Relaxed structures from a DFT study of Sn on Ga's site at the As core of the Frank partial of vacancy type in GaAs (F-43m)

They can include metastable forms and reference structures, such as a clean host or a free molecule. Learned potentials proposed many of the starting structures, and made any amorphous part.

The defect in the dipole's cell (As308Ga307Sn, charge +1), relaxed in r2SCAN:
616
Lattice="21.3215 -21.2769 -1.8854 20.0624 21.2769 1.9412 0 0 16.0337" pbc="T T T"
As 23.971 -11.877 0.046
Ga 26.288 -11.046 0.029
As 26.294 -8.588 0.029
As 12.426 -7.896 0.047
Ga 21.7 -7.751 0.046
Ga 28.541 -7.625 0.006
As 33.064 -7.449 0.023
Ga 7.867 -6.628 0.04
Ga 35.269 -6.255 0.044
As 21.706 -5.304 0.048
As 28.516 -5.216 0.017
Ga 24.01 -4.545 0.035
As 7.908 -4.164 0.042
Ga 30.556 -3.885 0.027
As 35.274 -3.732 0.043
Ga 10.249 -3.518 -0.005
Ga 3.353 -2.955 0.021
As 24.103 -2.11 0.037
Ga 29.547 -1.701 0.028
Ga 26.37 -1.229 0.018
As 3.508 -0.47 0.019
Sn 12.552 -0.544 0.011
As 37.702 -0.352 0.045
As 19.107 -18.34 0.087
Ga 21.494 -17.578 0.092
As 21.586 -15.116 0.07
Ga 23.943 -14.34 0.061
Ga 16.946 -14.093 0.07
As 17 -11.625 0.063
Ga 19.346 -10.942 0.059
Ga 12.428 -10.363 0.056
As 19.377 -8.49 0.056
Ga 14.785 -7.321 0.071
As 14.793 -4.861 0.089
Ga 17.158 -4.302 0.064
Ga 37.633 -2.848 0.05
As 17.186 -1.874 0.081
Ga 19.524 -1.157 0.063
Ga 8.355 0.163 0.074
As 12.661 2.043 0.36
Ga 9.441 7.601 1.805
As 7.335 6.207 1.945
As 14.106 7.668 1.91
As 9.519 10.05 1.872
As 16.311 11.04 1.943
Ga 11.678 11.345 1.905
As 18.637 14.331 1.949
As 27.474 -11.79 2.048
As 13.544 -11.317 2.048
Ga 29.689 -10.635 2.031
As 22.842 -8.586 2.045
As 29.763 -8.171 2.033
Ga 25.152 -7.77 2.034
As 8.969 -7.55 2.05
Ga 11.321 -6.94 2.049
Ga 31.89 -6.784 2.035
As 25.153 -5.319 2.034
Ga 20.6 -4.446 2.05
Ga 27.414 -4.394 2.02
As 31.887 -4.276 2.033
As 4.486 -3.835 2.034
Ga 6.87 -3.174 2.038
Ga 34.05 -2.933 2.041
As 27.733 -1.962 2.022
Ga 22.986 -1.246 2.038
As 34.06 -0.306 2.034
Ga 4.758 0.31 2.037
Ga 38.949 0.457 2.043
Ga 31.873 0.995 2.023
As 22.993 1.182 2.042
Ga 25.305 1.957 2.027
As 4.917 2.817 2.006
As 32.158 3.478 2.015
Ga 7.285 3.644 2
Ga 34.542 4.035 2.017
As 25.311 4.364 2.02
Ga 27.656 4.936 2.016
Ga 20.861 5.318 2.029
As 34.654 6.522 2.005
As 27.734 7.369 2
As 20.865 7.756 1.987
Ga 30.113 7.876 2.002
Ga 23.18 8.492 1.991
Ga 16.357 8.604 1.956
As 30.129 10.335 1.992
As 23.198 10.933 1.976
Ga 25.538 11.615 1.982
Ga 18.621 11.879 1.958
As 25.565 14.061 1.973
Ga 20.979 15.112 1.96
As 21.041 17.57 1.954
As 22.675 -18.405 2.109
Ga 17.936 -17.487 2.088
As 25.123 -15.145 2.077
As 18.063 -15.007 2.072
Ga 20.423 -14.275 2.072
Ga 27.465 -14.289 2.064
As 20.48 -11.811 2.059
Ga 22.815 -11.044 2.051
Ga 15.894 -10.699 2.061
As 15.913 -8.241 2.058
Ga 18.262 -7.608 2.056
As 18.28 -5.166 2.058
As 11.305 -4.452 2.061
Ga 13.672 -3.955 2.107
As 20.669 -2.007 2.05
Ga 16.087 -1.028 2.113
As 7.085 -0.653 2.07
As 16.154 1.369 2.115
Ga 18.463 2.124 2.075
As 18.567 4.549 2.052
Ga 14.042 5.281 2.122
As 13.665 -1.47 2.266
As 11.59 4.806 2.473
As 10.851 6.902 3.655
Ga 12.904 8.299 3.886
As 12.892 10.727 3.912
Ga 15.133 11.787 3.944
As 15.146 14.26 3.936
As 17.498 17.605 3.943
As 19.968 20.881 3.939
Ga 26.272 -11.042 4.049
Ga 12.442 -10.388 4.045
As 26.281 -8.583 4.043
As 12.449 -7.933 4.025
Ga 21.701 -7.753 4.048
Ga 28.514 -7.591 4.026
As 33.073 -7.469 4.034
As 21.711 -5.307 4.046
As 28.5 -5.192 4.033
Ga 24.014 -4.545 4.038
Ga 30.553 -3.883 4.036
As 35.274 -3.734 4.043
Ga 3.339 -2.962 4.031
As 24.107 -2.11 4.037
Ga 29.547 -1.699 4.015
Ga 26.374 -1.23 4.031
As 3.461 -0.475 4.013
As 37.7 -0.351 4.043
Ga 1.134 0.398 4.002
As 30.535 0.499 4.032
Ga 35.353 0.516 4.027
As 26.405 1.151 4.038
Ga 21.861 2.028 4.038
As 8.414 2.592 4.026
As 35.617 3.047 4.024
Ga 10.783 3.182 4.04
Ga 3.744 3.656 4.013
As 28.743 4.122 4.037
As 21.93 4.461 4.041
Ga 31.13 4.484 4.031
Ga 24.239 5.201 4.041
As 31.216 6.943 4.01
Ga 33.577 7.495 4.006
As 24.285 7.631 3.997
As 17.467 7.817 3.982
Ga 26.625 8.287 3.983
Ga 19.765 8.61 3.991
As 26.652 10.721 3.981
As 19.76 11.052 3.969
Ga 29.027 11.266 3.995
Ga 22.087 11.808 3.977
As 22.119 14.261 3.968
Ga 24.472 14.971 3.979
Ga 17.466 15.138 3.95
Ga 19.868 18.404 3.952
As 19.1 -18.341 4.098
Ga 21.487 -17.579 4.109
As 21.577 -15.116 4.082
Ga 23.931 -14.338 4.077
Ga 16.944 -14.101 4.072
As 23.958 -11.875 4.06
As 17 -11.633 4.058
Ga 19.345 -10.946 4.06
As 19.379 -8.494 4.053
Ga 14.803 -7.342 4.061
Ga 7.859 -6.641 4.057
Ga 35.271 -6.259 4.051
As 14.825 -4.886 4.074
Ga 17.183 -4.313 4.069
As 7.887 -4.169 4.066
Ga 37.631 -2.847 4.056
As 17.244 -1.887 4.08
Ga 19.564 -1.155 4.056
As 19.552 1.277 4.078
Ga 15.049 2.201 4.12
As 15.211 4.574 4.101
Ga 17.484 5.396 4.051
Ga 10.256 -3.654 4.168
Ga 8.189 0.066 4.172
Ga 12.606 -0.661 4.428
As 12.679 1.788 4.616
Ga 28.619 1.831 4.791
As 10.281 -1.25 4.875
As 9.619 9.845 5.834
As 7.391 6.142 5.923
Ga 9.643 7.284 5.876
As 14.023 7.617 5.934
Ga 11.684 11.312 5.92
As 27.493 -11.816 6.033
Ga 29.727 -10.689 5.952
As 15.925 -8.274 6.048
As 29.775 -8.208 5.999
Ga 25.143 -7.762 6.044
Ga 31.888 -6.79 6.032
As 25.149 -5.311 6.045
Ga 27.408 -4.381 6.037
As 31.887 -4.277 6.04
As 4.449 -3.861 6.044
Ga 34.065 -2.95 6.049
As 27.746 -1.954 6.035
Ga 22.993 -1.256 6.043
As 34.123 -0.337 6.042
Ga 4.632 0.326 6.042
Ga 31.934 0.874 6.032
As 22.948 1.172 6.038
Ga 25.23 1.917 6.029
As 4.959 2.812 6.021
As 32.155 3.413 6.023
Ga 34.528 4.023 6.024
As 25.354 4.345 6.025
Ga 27.684 5.067 6.02
Ga 20.827 5.307 6.046
As 34.651 6.511 6.01
As 27.719 7.463 6.007
As 20.868 7.745 5.996
Ga 30.114 7.889 6.009
Ga 23.183 8.489 6
Ga 16.289 8.561 5.974
As 30.138 10.342 6
As 23.194 10.928 5.985
As 16.294 11.01 5.955
Ga 25.539 11.589 5.992
Ga 18.605 11.861 5.969
As 25.561 14.04 5.986
As 18.626 14.318 5.959
Ga 20.969 15.102 5.969
As 21.03 17.562 5.962
As 22.684 -18.406 6.115
Ga 17.93 -17.485 6.097
As 25.136 -15.149 6.073
As 18.056 -15.005 6.082
Ga 20.415 -14.272 6.082
Ga 27.498 -14.326 6.051
As 20.472 -11.808 6.069
As 13.544 -11.328 6.055
Ga 22.805 -11.039 6.061
Ga 15.898 -10.723 6.06
As 22.835 -8.581 6.056
As 8.969 -7.579 6.06
Ga 18.269 -7.628 6.059
Ga 11.355 -7.106 6.058
As 18.298 -5.191 6.058
As 11.399 -4.679 6.069
Ga 20.61 -4.459 6.052
Ga 13.74 -4.059 6.116
Ga 6.817 -3.202 6.073
As 20.683 -2.022 6.051
Ga 16.199 -1.037 6.111
As 6.877 -0.675 6.1
Ga 38.934 0.456 6.054
Ga 18.441 2.117 6.096
Ga 7.386 3.605 6.058
As 18.522 4.545 6.077
Ga 13.985 5.204 6.084
As 13.859 -1.621 6.245
As 16.112 1.371 6.158
As 11.906 3.815 6.169
Ga 28.618 1.831 7.263
As 10.304 -1.25 7.435
As 10.917 6.639 7.814
Ga 12.802 8.231 7.926
As 12.886 10.681 7.926
As 15.14 14.252 7.946
Ga 26.283 -11.043 8.033
As 26.286 -8.585 8.041
Ga 28.534 -7.621 8.011
As 33.067 -7.467 8.041
As 28.508 -5.212 8.03
Ga 24.01 -4.543 8.05
Ga 30.551 -3.887 8.043
Ga 10.272 -3.694 8.005
Ga 3.329 -2.966 8.046
As 24.111 -2.109 8.048
Ga 29.546 -1.701 8.043
Ga 26.374 -1.225 8.032
As 3.431 -0.478 8.045
Ga 8.216 0.08 8.046
Ga 1.117 0.399 8.024
As 30.533 0.499 8.031
As 26.406 1.154 8.023
As 35.613 3.047 8.032
Ga 3.765 3.653 8.017
As 28.741 4.124 8.007
As 21.938 4.455 8.039
Ga 31.129 4.482 8.012
Ga 24.243 5.197 8.012
As 31.215 6.939 8.011
Ga 33.577 7.488 8.01
As 24.278 7.625 8.009
As 17.451 7.792 7.982
Ga 26.619 8.275 8.028
Ga 19.751 8.59 7.99
As 26.642 10.706 8.007
As 19.749 11.035 7.976
Ga 29.015 11.244 8.006
Ga 15.117 11.772 7.952
Ga 22.076 11.793 7.986
As 22.104 14.245 7.977
Ga 24.454 14.949 7.986
Ga 17.459 15.134 7.959
As 17.491 17.602 7.951
Ga 19.861 18.404 7.962
As 19.956 20.881 7.951
As 19.1 -18.339 8.104
Ga 21.487 -17.577 8.109
As 21.579 -15.113 8.085
Ga 23.936 -14.336 8.072
Ga 16.943 -14.096 8.085
As 23.964 -11.873 8.06
As 16.998 -11.63 8.074
Ga 19.342 -10.945 8.074
Ga 12.438 -10.434 8.07
As 19.376 -8.495 8.069
As 12.462 -7.994 8.063
Ga 21.698 -7.752 8.061
Ga 14.824 -7.42 8.064
Ga 7.86 -6.654 8.065
Ga 35.268 -6.262 8.062
As 21.708 -5.306 8.061
As 14.871 -4.993 8.07
Ga 17.208 -4.346 8.07
As 7.896 -4.188 8.067
As 35.272 -3.736 8.061
Ga 37.629 -2.849 8.068
As 17.3 -1.925 8.083
Ga 19.603 -1.176 8.073
As 37.697 -0.353 8.065
Ga 35.351 0.515 8.057
As 19.607 1.257 8.059
Ga 21.899 2.022 8.055
As 8.568 2.64 8.083
As 15.087 4.54 8.14
Ga 17.39 5.365 8.076
Ga 12.611 -0.736 8.193
Ga 15.006 2.146 8.23
Ga 10.94 3.474 8.464
As 12.661 1.631 8.997
Ga 9.56 7.451 9.689
As 7.395 6.145 9.933
As 14.092 7.677 9.928
As 9.567 9.943 9.854
Ga 11.68 11.319 9.916
Ga 27.472 -14.301 10.022
As 27.477 -11.8 10.037
Ga 29.696 -10.657 9.978
As 29.766 -8.187 10.021
Ga 25.146 -7.767 10.048
Ga 11.336 -7.047 10.038
Ga 31.888 -6.791 10.042
As 11.354 -4.609 10.031
Ga 27.408 -4.391 10.036
As 31.885 -4.28 10.048
As 4.472 -3.853 10.045
As 27.728 -1.96 10.042
Ga 4.719 0.303 10.022
Ga 31.87 0.994 10.042
Ga 25.32 1.953 10.044
As 4.974 2.804 10.027
As 32.156 3.476 10.033
Ga 34.54 4.033 10.035
As 25.313 4.359 10.034
Ga 27.657 4.928 10.031
Ga 20.84 5.313 10.036
As 34.651 6.519 10.023
As 27.73 7.359 10.016
As 20.853 7.748 10.007
Ga 30.108 7.862 10.018
Ga 23.17 8.483 10.009
Ga 16.341 8.594 9.983
As 30.127 10.315 10.01
As 23.188 10.923 9.995
As 16.308 11.031 9.962
Ga 25.529 11.6 10.001
Ga 18.614 11.87 9.977
As 25.556 14.044 9.992
As 18.629 14.323 9.966
Ga 20.969 15.102 9.979
As 21.023 17.561 9.971
As 22.68 -18.407 10.114
Ga 17.931 -17.483 10.106
As 25.126 -15.15 10.072
As 18.058 -15.002 10.093
Ga 20.419 -14.271 10.089
As 20.474 -11.807 10.079
As 13.546 -11.336 10.083
Ga 22.81 -11.041 10.066
Ga 15.899 -10.724 10.085
As 22.835 -8.582 10.065
As 15.926 -8.277 10.086
As 8.964 -7.578 10.069
Ga 18.269 -7.627 10.078
As 25.147 -5.316 10.053
As 18.3 -5.19 10.083
Ga 20.613 -4.458 10.073
Ga 13.733 -4.157 10.055
Ga 6.851 -3.185 10.07
Ga 34.048 -2.934 10.057
As 20.706 -2.021 10.076
As 13.813 -1.753 10.071
Ga 23.012 -1.251 10.061
Ga 16.155 -1.105 10.065
As 6.998 -0.678 10.064
As 34.058 -0.306 10.053
Ga 38.939 0.457 10.067
As 23.016 1.176 10.056
As 16.287 1.3 10.088
Ga 18.551 2.108 10.066
Ga 7.404 3.573 10.062
As 18.544 4.534 10.053
Ga 13.987 5.297 10.178
As 11.599 4.709 10.705
As 10.286 -1.264 11.21
As 12.807 1.469 11.472
As 10.826 6.88 11.69
Ga 12.891 8.268 11.916
As 12.886 10.702 11.934
Ga 26.276 -11.044 12.044
Ga 28.518 -7.599 12.021
As 33.069 -7.468 12.048
As 28.501 -5.198 12.041
Ga 30.551 -3.884 12.048
Ga 10.246 -3.56 11.993
Ga 3.342 -2.964 12.045
Ga 29.544 -1.699 12.027
Ga 12.535 -0.895 11.969
As 3.473 -0.48 12.029
Ga 1.145 0.395 12.022
Ga 35.352 0.518 12.048
Ga 15.114 2.133 12.019
As 35.613 3.05 12.043
Ga 3.754 3.649 12.006
As 21.93 4.456 12.043
As 31.213 6.937 12.029
Ga 33.577 7.483 12.032
As 24.28 7.623 12.013
As 17.45 7.793 12.004
Ga 26.62 8.275 11.999
Ga 19.75 8.597 12.013
As 26.642 10.705 11.998
As 19.75 11.039 11.988
Ga 29.014 11.246 12.011
Ga 15.126 11.773 11.962
Ga 22.077 11.797 11.997
As 15.142 14.249 11.954
As 22.108 14.248 11.985
Ga 24.459 14.958 11.996
Ga 17.46 15.131 11.968
As 17.492 17.599 11.961
Ga 19.86 18.401 11.973
As 19.953 20.878 11.968
As 19.102 -18.339 12.111
Ga 21.488 -17.58 12.114
As 21.582 -15.116 12.093
Ga 23.938 -14.339 12.079
Ga 16.944 -14.097 12.099
As 23.961 -11.875 12.07
As 16.997 -11.629 12.096
Ga 19.344 -10.944 12.087
Ga 12.436 -10.388 12.077
As 26.283 -8.585 12.051
As 19.375 -8.492 12.088
As 12.444 -7.937 12.062
Ga 21.699 -7.754 12.075
Ga 14.808 -7.38 12.09
Ga 7.857 -6.632 12.073
Ga 35.269 -6.26 12.066
As 21.708 -5.307 12.081
As 14.835 -4.944 12.097
Ga 24.012 -4.547 12.064
Ga 17.184 -4.336 12.085
As 7.893 -4.17 12.082
As 35.273 -3.735 12.059
Ga 37.63 -2.848 12.075
As 24.105 -2.112 12.074
As 17.27 -1.914 12.075
Ga 19.581 -1.169 12.071
Ga 26.372 -1.234 12.061
As 37.699 -0.352 12.068
Ga 8.343 -0.011 12.082
As 30.531 0.499 12.051
As 26.399 1.147 12.066
As 19.596 1.263 12.085
Ga 21.891 2.023 12.053
As 8.556 2.542 12.097
As 28.74 4.116 12.056
As 15.202 4.518 12.105
Ga 31.127 4.48 12.05
Ga 24.237 5.196 12.052
Ga 17.468 5.369 12.065
Ga 11.021 2.956 12.315
Ga 28.614 1.828 12.816
Ga 9.504 7.363 13.783
As 9.585 9.894 13.83
As 7.33 6.144 13.91
Ga 11.681 11.316 13.93
As 27.481 -11.801 14.044
Ga 29.703 -10.661 13.963
As 29.77 -8.188 14.01
Ga 31.887 -6.78 14.045
As 11.325 -4.539 14.033
As 13.796 -1.6 13.979
Ga 4.729 0.307 14.023
As 4.953 2.807 14.012
As 32.155 3.414 14.043
Ga 7.362 3.593 14.035
Ga 34.527 4.025 14.047
As 25.349 4.342 14.041
Ga 27.679 5.063 14.037
As 34.651 6.513 14.039
As 13.991 7.526 13.959
As 27.716 7.459 14.024
As 20.875 7.744 14.01
Ga 30.111 7.886 14.027
Ga 16.26 8.527 13.996
Ga 23.187 8.489 14.015
As 30.134 10.338 14.018
As 23.194 10.927 14.002
As 16.28 10.985 13.973
Ga 25.538 11.589 14.007
Ga 18.594 11.849 13.987
As 25.561 14.038 13.998
As 18.621 14.309 13.976
Ga 20.965 15.097 13.986
As 21.03 17.558 13.977
As 22.68 -18.407 14.122
Ga 17.936 -17.485 14.115
As 25.128 -15.15 14.084
As 18.063 -15.005 14.103
Ga 20.424 -14.273 14.098
Ga 27.475 -14.303 14.057
As 20.478 -11.809 14.089
As 13.538 -11.308 14.09
Ga 22.814 -11.043 14.078
Ga 15.892 -10.702 14.1
As 22.841 -8.584 14.076
As 15.909 -8.248 14.108
Ga 25.151 -7.769 14.062
As 8.971 -7.561 14.072
Ga 18.257 -7.616 14.092
Ga 11.334 -6.987 14.052
As 25.153 -5.317 14.066
As 18.276 -5.176 14.1
Ga 20.594 -4.453 14.084
Ga 27.414 -4.392 14.054
As 31.886 -4.27 14.053
Ga 13.688 -4.044 14.083
As 4.479 -3.839 14.053
Ga 6.854 -3.149 14.086
Ga 34.066 -2.947 14.064
As 20.655 -2.016 14.095
As 27.748 -1.962 14.058
Ga 22.972 -1.255 14.075
Ga 16.16 -1.043 14.056
As 7.017 -0.631 14.1
As 34.122 -0.335 14.061
Ga 38.947 0.457 14.074
Ga 31.932 0.874 14.052
As 22.936 1.172 14.074
As 16.14 1.363 14.088
Ga 25.221 1.913 14.058
Ga 18.459 2.116 14.073
As 18.546 4.543 14.077
Ga 14.024 5.093 14.141
Ga 20.844 5.306 14.052
As 12.037 3.566 14.517
As 10.214 -1.183 15.283
Ga 28.615 1.832 15.288
As 10.651 6.939 15.844
As 12.867 10.671 15.944
Ga 1.166 0.395 16.037
As 26.402 1.152 16.047
Ga 3.749 3.65 16.005
As 28.739 4.126 16.026
Ga 31.128 4.485 16.03
Ga 24.243 5.197 16.029
As 31.215 6.944 16.03
Ga 33.574 7.502 16.036
As 24.283 7.627 16.025
As 17.478 7.82 15.992
Ga 12.828 8.217 15.952
Ga 26.623 8.283 16.044
Ga 19.775 8.612 16.003
As 26.647 10.715 16.023
As 19.762 11.052 15.992
Ga 29.02 11.261 16.02
Ga 15.109 11.766 15.968
Ga 22.089 11.809 16.002
As 15.136 14.248 15.962
As 22.118 14.259 15.992
Ga 24.469 14.97 15.996
Ga 17.458 15.131 15.975
As 17.495 17.601 15.968
Ga 19.868 18.403 15.979
As 19.975 20.881 15.974
As 30.531 0.499 16.05
Ga 35.354 0.516 16.074
As 19.546 1.275 16.093
Ga 21.858 2.024 16.083
Ga 15.076 2.167 16.131
As 8.546 2.848 16.094
As 35.617 3.047 16.05
As 21.937 4.456 16.056
Ga 17.485 5.406 16.09
Ga 10.538 4.491 16.224
As 15.226 4.558 16.159
